Calculated properties

compound  space group  theory  wavelength at the reflectance minimum [nm]  reflectivity at the dip wavelength [%]
Sr2Pd3AgSb4  No. 115  r2SCAN  490  21